Calculated properties

With rSCAN, we obtain for Sn_Al in lithium aluminum disulfide (LiAlS2) (R3m, No. 160) (1 out of 7) (remark: doubtful: it includes the strain energy of another functional's geometry) an energy of substitution of 2.5 eV.
Calculations on I_Se (site 2 of 2) in Zn2SSe (P3m1, No. 156) (1 out of 8) with SevenNet-0+D3(BJ) (machine-learned potential) yield an energy of substitution of 0.4 eV.